ZrAg5O3 in No. 157
functional: r²SCAN
formation energy: -0.90 eV per atom

LiMn2GaO4 in No. 121
functional: MACE-MPA-0 (machine-learned potential)
remark: not the ground state
volume: 12.9 Å³ per atom

Co4Ni in No. 71, (100)-plane biaxial strain: +2.4%
functional: r²SCAN
remark: without LO-TO splitting
highest zone-center phonon frequency: 238 cm⁻¹

Ca2CuO4 in No. 139
functional: TM
volume: 11.8 Å³ per atom

CoNi4Al5 in No. 123
functional: PET-OMat-S (machine-learned potential)
elastic constant C44: 123.2 GPa
Poisson's ratio (Hill average): 0.299
longitudinal speed of sound in a polycrystal: 6.595 km/s
transverse speed of sound in a polycrystal: 3.529 km/s
elastic Debye temperature: 513.3 K

CaZrGa in No. 129
functional: HSE06
theoretical band gap: 0.00 eV

MgZn3S4 in P-43m, -4.5% biaxial strain in the (001) plane
functional: SCAN
energy relative to the unstrained cell: 26.51 meV/atom
mean in-plane stress, positive in tension: -4.644 GPa

PtAuBi3 in P21/m, on the lattice of NiAuBi3
functional: PBEsol
theoretical band gap: 0.00 eV

LiScRhAs in No. 216
functional: r²SCAN
volume: 14.7 Å³ per atom

LuScAl4S8 in No. 12
functional: PET-MAD-S 1.6 (machine-learned potential)
formation energy: -1.44 eV per atom

ScBiAl2O6 in No. 146
functional: PBEsol
mean electron effective mass: 0.59 electron masses

TaRh2Zn in No. 139
functional: PBEsol
volume: 14.3 Å³ per atom

SnSSe in No. 9
functional: optB88-vdW
volume: 29.2 Å³ per atom

Ti2VC in No. 194
functional: PBEsol
lowest optical phonon at the zone centre (negative if imaginary): 42.23 cm⁻¹

In7N2P5 in No. 160
functional: PBEsol
formation energy: -0.02 eV per atom

Cs4Pt2S2TeSe in Cm
functional: HSE06
density: 6.075 g/cm³
mean distance to the nearest neighbour: 2.889 Å
lattice constant a: 8.783 Å
lattice constant b: 10.83 Å
lattice constant c: 7.624 Å
β of the conventional cell: 116.0 °

MgCdZn2O4 in I-4m2, +1% biaxial strain in the (001) plane
functional: TASK
theoretical smallest direct gap: 3.631 eV

Sn2TeMoS8 in No. 156
functional: rVV10
remark: without LO-TO splitting
highest zone-center phonon frequency: 358 cm⁻¹

In2ZnSiN4 in No. 6
functional: PBEsol
remark: without LO-TO splitting
highest zone-center phonon frequency: 800 cm⁻¹

Ti3RuAg4 in No. 123, same cell size and shape as Ti3RuPd4
functional: r²SCAN
remark: doubtful
spin polarisation near the Fermi level: 5.12 %

Ta3Al2Si4 in C2
functional: PBEsol
formation energy: -0.47 eV per atom

SrCa2P2 in No. 164
functional: PET-OMAD-S+D3(BJ) (machine-learned potential)
remark: without LO-TO splitting
highest zone-center phonon frequency: 278 cm⁻¹

TaTiW6 in No. 123
functional: MACE-MPA-0 (machine-learned potential)
elastic constant C44: 102.7 GPa
Poisson's ratio (Hill average): 0.332
longitudinal speed of sound in a polycrystal: 5.282 km/s
transverse speed of sound in a polycrystal: 2.652 km/s
elastic Debye temperature: 349.3 K

NbRh2Al in No. 123
functional: PET-OMAD-S (machine-learned potential)
bulk modulus: 204 GPa